DFT results

Calculations on a Ga atom (with a share of the trapped electrons; neighbours O at 1.84, 1.95 and 2.05 Å; nearest metal Ga at 2.63 Å; 1.49 Å from the defect) at an O vacancy (charge 0; the missing O was bonded to 3 Ga; nearest metals Ga at 1.5 Å, Ga at 1.5 Å, Ga at 2.4 Å, Ga at 3.0 Å and Ga at 3.0 Å) in non-crystalline In-Ga oxide of metal composition In:Ga = 1:2 with HSE06 ΔSCF on r²SCAN geometries (remark: not checked against measurements; a learned potential made the glass) yield a ΔEB(Ga 2p) with respect to the pristine-film Ga average of -0.16 eV.
With HSE06 ΔSCF on r²SCAN geometries, we obtain for the O_P-Cd_Ga complex in cubic gallium phosphide (charge -2, atom: Ga with 3 P at 2.42 to 2.53 Å, 1 Cd at 2.79 Å and 1 O at 2.90 Å, 2.8 Å from the defect) (remark: such values missed their lab check, which had only other elements; one k-point can split like atoms by about 0.3 eV) a Ga 2p XPS chemical shift relative to the defect-free host of -1.51 eV.
With LAK ΔSCF on r²SCAN geometries, we obtain for a Ga atom (neighbours O at 1.83, 1.84 and 1.86 Å; H at 1.65 Å; nearest metal Zn at 3.08 Å; 1.65 Å from the defect) at an O vacancy holding one H (charge +1; as H on metal; the missing O was bonded to 1 Ga and 2 Zn; nearest metals Ga at 1.8 Å, Zn at 2.1 Å, Zn at 2.8 Å, Zn at 3.2 Å and Zn at 3.3 Å) in amorphous In-Ga-Zn oxide (In:Ga:Zn = 1:1:4) (remark: not checked against measurements; a learned potential made the glass; without the cell's charged background, about 0.2 eV higher per unit of positive charge) a ΔEB(Ga 2p) with respect to the pristine-film Ga average of 0.63 eV.
Calculations on a Ga atom (with a share of the trapped electrons; neighbours O at 1.92, 1.94 and 1.97 Å; nearest metal Ga at 2.48 Å; 1.56 Å from the defect) at an O vacancy with one H 2.9 Å away (charge -1; as H on metal; the missing O was bonded to 3 Ga; the metals nearest to the vacant site are Ga at 1.6 Å, Ga at 1.6 Å, Ga at 2.1 Å, Ga at 3.4 Å and Ga at 3.4 Å) in amorphous Ga-Zn oxide (Ga:Zn = 5:1) with r²SCAN ΔSCF (remark: not checked against measurements; a learned potential made the glass; metals trap two of the electrons; without the cell's charged background, about 0.2 eV higher per unit of positive charge) yield a ΔEB(Ga 2p) with respect to the pristine-film Ga average of -0.57 eV.
With LAK ΔSCF on r²SCAN geometries, we obtain for a Ga atom (neighbours O at 1.82, 1.84, 1.85 and 1.91 Å; nearest metal Ga at 3.02 Å) in amorphous oxide with a metal composition of In:Ga:Zn = 1:3:6 (pristine, quenched model 8) (remark: not checked against measurements; a learned potential made the glass) a ΔEB(Ga 2p) with respect to the pristine-film Ga average of 0.03 eV.
Calculations on a Ga atom (with a share of the trapped electrons; neighbours O at 1.88, 1.96 and 2.01 Å; nearest metal Ga at 2.50 Å; 3.27 Å from the defect) at interstitial H (charge -1; as a hydroxyl; nearest metals Ga at 2.4 Å, Ga at 2.4 Å, Ga at 2.5 Å, Ga at 3.0 Å and Ga at 3.2 Å) in Ga2O3 in the amorphous phase with r²SCAN ΔSCF (remark: not checked against measurements; a learned potential made the glass; metals trap two of the electrons; without the cell's charged background, about 0.2 eV higher per unit of positive charge) yield a ΔEB(Ga 2p) with respect to the pristine-film Ga average of -0.71 eV.
Calculations on a Ga atom (neighbours O at 1.81, 1.85, 1.85 and 1.94 Å; nearest metal In at 3.05 Å; 2.7 Å from the defect) at interstitial H (charge +1; as a hydroxyl; nearest metals Ga at 2.5 Å, In at 2.6 Å, Ga at 2.7 Å, In at 2.9 Å and Ga at 2.9 Å) in amorphous In-Ga-Zn oxide (In:Ga:Zn = 2:3:1) with HSE06 ΔSCF on r²SCAN geometries (remark: not checked against measurements; a learned potential made the glass; without the cell's charged background, about 0.2 eV higher per unit of positive charge) yield a ΔEB(Ga 2p) with respect to the pristine-film Ga average of 0.13 eV.
Calculations on the Va_As-B_Ga complex in cubic gallium arsenide (charge +3, atom: Ga with 3 As at 2.39 Å, 3.0 Å from the defect) with PBEsol ΔSCF on r²SCAN geometries (remark: such values missed their lab check, which had only other elements; one k-point can split like atoms by about 0.3 eV; less sure, as charge may have moved towards the hole) yield a Ga 2p XPS chemical shift relative to the defect-free host of 1.07 eV.